Calculated properties

* NaTlV2Cl8 [R-3, rhombohedral]: r2SCAN+U+rVV10 formation energy per atom -1.46 eV per atom
* Rh3Ge [I4/mcm, tetragonal]: r2SCAN formation energy per atom -0.31 eV per atom
* YbNi2F8 [C2, monoclinic]: r2SCAN+U formation energy per atom -2.72 eV per atom
* Nb2WSeS5 [Cm, monoclinic]: r2SCAN+rVV10 formation energy per atom -1.06 eV per atom
* K2MgRh2O6 [R-3, rhombohedral]: r2SCAN formation energy per atom -1.51 eV per atom
* CaZrWO6 [P-31c, trigonal]: r2SCAN formation energy per atom -3.06 eV per atom
* CaAu2Ge2 [I4/mmm, tetragonal]: r2SCAN formation energy per atom -0.36 eV per atom
* SrScHfPt2 [I-4m2]: r2SCAN formation energy per atom -0.98 eV per atom
* Li2TaVSe4 [P-6m2, hexagonal]: r2SCAN formation energy per atom -1.13 eV per atom
* C17H13N3O [P-1, triclinic]: r2SCAN+rVV10 formation energy per atom 0.03 eV per atom
* Rb2Np3RuO12 [P-1, triclinic]: r2SCAN+U formation energy per atom -2.51 eV per atom
* Rb2ZrBr2Cl4 [I4/mmm, tetragonal]: r2SCAN+rVV10 formation energy per atom -2.18 eV per atom
* Sr2Au3InGe4 [P-4m2, tetragonal]: r2SCAN formation energy per atom -0.49 eV per atom
* K3TlCe3S8 [R-3m, rhombohedral]: r2SCAN+rVV10 formation energy per atom -1.72 eV per atom
* CaCuGe3 [I4mm, tetragonal]: r2SCAN formation energy per atom -0.28 eV per atom
* Pd5ZnAl4 [P4/mmm, tetragonal]: r2SCAN formation energy per atom -0.84 eV per atom
* Cs2SbBr5Cl [I4mm, tetragonal]: r2SCAN+rVV10 formation energy per atom -1.39 eV per atom
* VPdPt2 [P4/mmm]: r2SCAN formation energy per atom -0.45 eV per atom
* ScPd14Ga [P4/mmm, tetragonal]: r2SCAN formation energy per atom -0.34 eV per atom
* Sc3Zr3PdTe2 [P-62m, hexagonal]: r2SCAN formation energy per atom -0.74 eV per atom
* CsLiMo3O10 [Pnma, orthorhombic]: r2SCAN formation energy per atom -2.21 eV per atom
* RbAgB2Cl8 [R-3]: r2SCAN+rVV10 formation energy per atom -1.31 eV per atom
* Ba2AlTe4 [P21/m]: r2SCAN+rVV10 formation energy per atom -1.43 eV per atom
* MgAu5 [P-62m]: r2SCAN formation energy per atom -0.26 eV per atom